Calculated properties

When tetragonal CeSbN (P4/nmm, #129) is calculated with r²SCAN, the field gradient Vzz (Sb) is -32.4 ×10²¹ V/m², the field gradient's asymmetry (Sb) is 0.00, the quadrupole coupling size (Sb) is 425 MHz, the highest NQR line (Sb) is 127 MHz, the field gradient Vzz (N) is 0.64 ×10²¹ V/m² and the field gradient's asymmetry (N) is 0.00.
When monoclinic strontium hafnium sulfide (SrHf4S8) (C2/m, #12) is calculated with r2SCAN+rVV10, the states at the Fermi level is 0.33 per eV per atom.
We ran r2SCAN+U on Cu2MgMn3O8 (P4332) and found that its shear modulus is 67.1 GPa, its Young's modulus is 178 GPa, its Poisson ratio is 0.32, its density is 5.17 g/cm³, its hydrostatic bulk modulus is 168 GPa and its universal anisotropy index is 0.27.
When monoclinic LiCr(CO3)(SO4) (P2_1, #4) is calculated with r2SCAN+U shifted to the HSE06 gap, the refractive index at 589 nm (along b) is 1.55, the refractive index at 589 nm (nearly perpendicular to the bc plane) is 1.58 and the refractive index at 589 nm (at 7° from c) is 1.69.